compound & symmetry & system & experimental value & method & remark & result \\
\hline
fluorite-type H2La & Fm-3m, #225 & - & - & rSCAN & - & D(E) averaged from about 0.2 eV below to about 0.2 eV above EF 0.303 states/eV per atom; average Fermi velocity 5.353 10⁵ m/s \\
Au3Ag2In2Bi3 & C2/m & +1.5% shear strain between [100] and [010] & - & DFT-PBEsol & doubtful: the k-mesh, or the interpolation on it, may be too coarse & D(E) averaged from about 0.2 eV below to about 0.2 eV above EF 0.426 states/eV per atom \\
Cu3Te2 & P4mm, #99 & +3% biaxial strain in the (001) plane & - & DFT-PBE & - & D(E) averaged from about 0.2 eV below to about 0.2 eV above EF 0.438 states/eV per atom \\
rock-salt CeTe & - & - & ordered moment 0.2 μB (NaCl structure, for Ce) & SCAN & doubtful: the cell isn't fully relaxed & D(E) averaged from about 0.2 eV below to about 0.2 eV above EF 2.969 states/eV per atom; average Fermi velocity 1.154 10⁵ m/s; spin polarization P close to the Fermi level 84.70 %; highest spin magnetic moment among all atomic sites 1.151 μ_B \\
H2SnV2Zr & Pmm2, #25 & - & - & DFT (r2SCAN) & - & D(E) averaged from about 0.2 eV below to about 0.2 eV above EF 0.393 states/eV per atom \\
HfTe2 & P-3m1 & at 8 GPa & - & PBE+D3(BJ) & - & D(E) averaged from about 0.2 eV below to about 0.2 eV above EF 0.341 states/eV per atom; average Fermi velocity 6.560 10⁵ m/s; Drude plasma energy ħω_p averaged over directions 4.226 eV; in-plane Drude plasma frequency 4.790 eV; intraband plasma frequency ωp (E ∥ c) 2.774 eV; (ρλ)_avg over directions 20.26 10⁻¹⁶ Ω m² \\
Co3Ir & Pmm2, #25 & - & - & BLYP & - & D(E) averaged from about 0.2 eV below to about 0.2 eV above EF 1.157 states/eV per atom; average Fermi velocity 2.736 10⁵ m/s; spin polarization P close to the Fermi level -26.74 %; highest spin magnetic moment among all atomic sites 1.793 μ_B \\
γ-TiCu & P4/nmm & -0.75% biaxial strain in the (110) plane & - & LDA (VWN) & - & D(E) averaged from about 0.2 eV below to about 0.2 eV above EF 0.593 states/eV per atom; average Fermi velocity 3.879 10⁵ m/s \\
eta-AuSn4 & Ccce, #68 & - & - & PBEsol+D3(BJ) & - & D(E) averaged from about 0.2 eV below to about 0.2 eV above EF 0.440 states/eV per atom \\
ordered Hf0.5Zr0.25Ti0.25N & P2/m, #10 & -1.5% biaxial strain in the (001) plane & - & LAK & - & D(E) averaged from about 0.2 eV below to about 0.2 eV above EF 0.383 states/eV per atom; ΔE vs. the undeformed cell 8.047 meV atom⁻¹; average in-plane stress (tensile positive) -7.159 GPa \\
rock-salt AlAs & - & - & AlAs (F-43m): shear modulus 44 GPa, Young's modulus 116 GPa & DFT-PBE & - & D(E) averaged from about 0.2 eV below to about 0.2 eV above EF 0.427 states/eV per atom; average Fermi velocity 7.469 10⁵ m/s; G_Hill 31.87 GPa; Hill Young's modulus EH 84.67 GPa; stiffness matrix element C11 161.0 GPa; stiffness matrix element C12 42.78 GPa \\
C2Nb4PS & P-6m2, #187 & +2.4% biaxial strain in the (0001) plane & - & PW91 & - & D(E) averaged from about 0.2 eV below to about 0.2 eV above EF 0.385 states/eV per atom \\
ZrNbNi2 & Pm & -2.4% uniaxial strain along [010] & - & DFT-PBEsol & - & D(E) averaged from about 0.2 eV below to about 0.2 eV above EF 1.102 states/eV per atom; average Fermi velocity 1.999 10⁵ m/s; ΔE vs. the undeformed cell 3.359 meV atom⁻¹; uniaxial normal stress (compression negative) -2.790 GPa \\
TiMoCo6 & P-6m2 & - & - & WC+SOC & - & D(E) averaged from about 0.2 eV below to about 0.2 eV above EF 0.916 states/eV per atom \\
Ga2MnPt4Re & R-3m, #166 & - & - & WC & - & D(E) averaged from about 0.2 eV below to about 0.2 eV above EF 0.796 states/eV per atom; spin polarization P close to the Fermi level -6.06 %; highest spin magnetic moment among all atomic sites 3.507 μ_B \\
CoCrSeTe & P3m1, #156 & - & - & DFT-PBEsol & - & D(E) averaged from about 0.2 eV below to about 0.2 eV above EF 0.590 states/eV per atom; average Fermi velocity 2.541 10⁵ m/s; spin polarization P close to the Fermi level 3.72 %; highest spin magnetic moment among all atomic sites 3.072 μ_B \\
GeMoSi3Zr & Amm2, #38 & on the lattice of WMoGeSi3 & - & DFT-PBEsol & - & D(E) averaged from about 0.2 eV below to about 0.2 eV above EF 0.379 states/eV per atom \\
HgPPt5 & P4/mmm, #123 & +1.2% biaxial strain in the (001) plane & - & optB88-vdW & - & D(E) averaged from about 0.2 eV below to about 0.2 eV above EF 0.514 states/eV per atom \\
Sr2HfNbO6 & Pmmm & - & - & DFT (r2SCAN) & - & D(E) averaged from about 0.2 eV below to about 0.2 eV above EF 0.239 states/eV per atom \\
PtPdSi2 & Pmn21 & -4.5% uniaxial strain along [100], other dimensions held & - & DFT (LDA) & - & D(E) averaged from about 0.2 eV below to about 0.2 eV above EF 0.273 states/eV per atom \\
rock-salt NTi & Fm-3m, #225 & +3% uniaxial strain along [001], other dimensions held & - & DFT (LDA) & - & D(E) averaged from about 0.2 eV below to about 0.2 eV above EF 0.408 states/eV per atom; average Fermi velocity 7.216 10⁵ m/s; ΔE vs. the undeformed cell 16.58 meV atom⁻¹; uniaxial normal stress (compression negative) 17.92 GPa \\
Na6Sn2Zn & C2/m, #12 & +2.4% biaxial strain in the (010) plane & - & DFT-PBE & - & D(E) averaged from about 0.2 eV below to about 0.2 eV above EF 0.141 states/eV per atom \\
ordered Ti0.5Zr0.5C & P4/nmm, #129 & - & - & DFT (r2SCAN) & doubtful & D(E) averaged from about 0.2 eV below to about 0.2 eV above EF 0.131 states/eV per atom \\
BaPbS6Ti2 & P4/mmm, #123 & - & - & PW91 & - & D(E) averaged from about 0.2 eV below to about 0.2 eV above EF 0.289 states/eV per atom \\
SbTa3 & Pm-3n, #223 & - & - & DFT (r2SCAN) & - & D(E) averaged from about 0.2 eV below to about 0.2 eV above EF 0.328 states/eV per atom \\
TiS2 & - & sheet & - & DFT (LDA) & - & D(E) averaged from about 0.2 eV below to about 0.2 eV above EF 0.137 states/eV per atom \\
Rh2Th & Fd-3m, #227 & - & - & DFT-PBEsol & - & D(E) averaged from about 0.2 eV below to about 0.2 eV above EF 0.919 states/eV per atom; G_Hill 56.82 GPa; Hill Young's modulus EH 154.5 GPa; stiffness matrix element C11 229.1 GPa; stiffness matrix element C12 160.8 GPa; stiffness matrix element C44 79.87 GPa \\
ordered HfVSi1.5Ge0.5 & Pm, #6 & - & - & SCAN & - & D(E) averaged from about 0.2 eV below to about 0.2 eV above EF 0.493 states/eV per atom \\
Pd2Si & P-62m & +1.2% uniaxial strain along [1-100] & - & DFT-PBEsol & - & D(E) averaged from about 0.2 eV below to about 0.2 eV above EF 0.205 states/eV per atom; ΔE vs. the undeformed cell 0.698 meV atom⁻¹; uniaxial normal stress (compression negative) 1.284 GPa \\
CGe3Si4 & Amm2, #38 & - & - & revPBE & - & D(E) averaged from about 0.2 eV below to about 0.2 eV above EF 0.119 states/eV per atom \\
InNi2Sb & Pmn2_1, #31 & +1.5% uniaxial strain along [010] & - & WC & - & D(E) averaged from about 0.2 eV below to about 0.2 eV above EF 0.410 states/eV per atom \\
C2Ge2Si & R3m, #160 & - & - & DFT (LDA) & - & D(E) averaged from about 0.2 eV below to about 0.2 eV above EF 0.238 states/eV per atom \\